DFT results

[rSCAN] InH2F (P4/mmm), -1.5% biaxial strain in the (001) plane, other dimensions held: D(E) averaged from about 0.2 eV below to about 0.2 eV above EF = 0.056 states/eV per atom
[DFT-PBE] Ga3Zn3Pt4 (P2/m), +2.4% biaxial strain in the (001) plane: D(E) averaged from about 0.2 eV below to about 0.2 eV above EF = 0.369 states/eV per atom, E(ε) − E(0) = 10.21 meV per atom, average in-plane stress (tensile positive) = 3.898 GPa
[PBE+D3(BJ)] Sb2SeTe2 (R-3m), on the lattice of Ga2SeTe2 (remark: doubtful): D(E) averaged from about 0.2 eV below to about 0.2 eV above EF = 0.053 states/eV per atom
[r2SCAN+rVV10] Sn3SSe5 (P3m1), on the lattice of Pt3SSe5: D(E) averaged from about 0.2 eV below to about 0.2 eV above EF = 0.197 states/eV per atom
[WC] Cu2LaGe2 (I4/mmm): D(E) averaged from about 0.2 eV below to about 0.2 eV above EF = 0.282 states/eV per atom
[DFT-PBE] ZrTaC2 (P4/nmm) (remark: doubtful): D(E) averaged from about 0.2 eV below to about 0.2 eV above EF = 0.244 states/eV per atom
[DFT (r2SCAN)] Al3Ag2 (P-3m1): D(E) averaged from about 0.2 eV below to about 0.2 eV above EF = 0.260 states/eV per atom
[DFT-PBE] Sn2Ag3Ta3 (P4mm): D(E) averaged from about 0.2 eV below to about 0.2 eV above EF = 0.537 states/eV per atom